- VNbTiO6 (space group #7): r²SCAN, with HSE06's ε∞ highest vibration at Γ, with the longitudinal shift 850 cm⁻¹, largest principal refractive index 2.49
- GdNdO3 (space group #33): r²SCAN, with HSE06's ε∞ highest vibration at Γ, with the longitudinal shift 593 cm⁻¹
- NbGd3O7 (space group #40): r²SCAN, with PBEsol's ε∞ highest vibration at Γ, with the longitudinal shift 837 cm⁻¹, largest principal refractive index 2.30
- CuGd2O4 (space group #139): r²SCAN+U, with HSE06's ε∞ highest vibration at Γ, with the longitudinal shift 663 cm⁻¹, largest principal refractive index 2.25
- Ga2FeN3 (space group #36): r²SCAN, with HSE06's ε∞ highest vibration at Γ, with the longitudinal shift 729 cm⁻¹
- Ti2Cu2GeO8 (space group #12): r²SCAN+U, with HSE06's ε∞ highest vibration at Γ, with the longitudinal shift 765 cm⁻¹, static birefringence 2.23
- W2GdO6N (space group #205): r²SCAN, with HSE06's ε∞ highest vibration at Γ, with the longitudinal shift 1176 cm⁻¹, width of negative permittivity between 770 and 1250 cm⁻¹ 160 cm⁻¹
- TiFeBiSrO6 (space group #146): r²SCAN+U, with HSE06's ε∞ highest vibration at Γ, with the longitudinal shift 779 cm⁻¹
- FeKO2 (space group #33): r²SCAN+U, with HSE06's ε∞ highest vibration at Γ, with the longitudinal shift 767 cm⁻¹
- W3Bi17O33 (space group #1): r²SCAN+U, with HSE06's ε∞ highest vibration at Γ, with the longitudinal shift 854 cm⁻¹, largest principal refractive index 2.53
- maricite FeNaPO4: r²SCAN+U, with HSE06's ε∞ highest vibration at Γ, with the longitudinal shift 1150 cm⁻¹, polar coupling factor 1/ε∞ − 1/ε0 0.254
- SnTi2Cu3Na6O12 (space group #12): r²SCAN, with HSE06's ε∞ highest vibration at Γ, with the longitudinal shift 676 cm⁻¹, static birefringence 2.55
- V5MnO12 (space group #13): r²SCAN+U, with HSE06's ε∞ highest vibration at Γ, with the longitudinal shift 850 cm⁻¹, largest principal refractive index 2.91
- stoiberite (V2Cu5O10): r²SCAN+U, with HSE06's ε∞ highest vibration at Γ, with the longitudinal shift 1032 cm⁻¹, largest principal refractive index 2.22
- Ti2GdRbO6 (space group #36): r²SCAN, with HSE06's ε∞ highest vibration at Γ, with the longitudinal shift 845 cm⁻¹
- beta-Nb2NiO6: r²SCAN+U, with HSE06's ε∞ highest vibration at Γ, with the longitudinal shift 867 cm⁻¹, largest principal refractive index 2.34
- Sn2Ti5Cu7Na14O28 (space group #12): r²SCAN+U, with HSE06's ε∞ highest vibration at Γ, with the longitudinal shift 679 cm⁻¹, static birefringence 3.54
- HfNiO3 (space group #161): r²SCAN+U, with HSE06's ε∞ highest vibration at Γ, with the longitudinal shift 751 cm⁻¹
- Cu5O10As2 (space group #2): r²SCAN+U, with HSE06's ε∞ highest vibration at Γ, with the longitudinal shift 896 cm⁻¹, static birefringence 0.64
- MoWCuO7 (space group #2): r²SCAN, with HSE06's ε∞ highest vibration at Γ, with the longitudinal shift 1021 cm⁻¹, largest principal refractive index 2.31
- MnTiGeO5 (space group Pnma): r²SCAN+U, with HSE06's ε∞ highest vibration at Γ, with the longitudinal shift 972 cm⁻¹, static birefringence 0.61
- MoTiGdO6 (space group #14): r²SCAN+U, with HSE06's ε∞ highest vibration at Γ, with the longitudinal shift 845 cm⁻¹, largest principal refractive index 2.39
- AlMoO2(OH)2 (space group P21): r²SCAN+U, with HSE06's ε∞ highest vibration at Γ, with the longitudinal shift 2895 cm⁻¹
- trirutile WV2O6: r²SCAN+U, with HSE06's ε∞ highest vibration at Γ, with the longitudinal shift 843 cm⁻¹, largest principal refractive index 2.49